compound  space group  system  theory  CQ(¹⁷O) [MHz]  Voronoi spin population of the atom [electrons]
α-Al2O3  R-3c  Ge on Al's site next to La on Al's site, charge +2, spin 1/2, about C1 symmetry, nucleus: O with 4 Al at 1.86 to 1.98 Å, 2.57 Å from the atom with the most spin  r2SCAN on HSE06 geometries  1.91  0.037